Computed values

W2O2(PO4)(P2O7) (P2_1/c) was studied in r2SCAN+U, where its effective mass of electrons along the crystallographic c axis equals 2.5 m_e.
Within r2SCAN+rVV10, AgBrCl6 (P-1) is found to have a conduction-band effective mass at 9° from [1−10] of 0.17 m_e, an electron effective mass m_e* at 26° from a of 2.2 m_e and an electron effective mass at 15° from the normal to the ab plane of 8.3 m_e.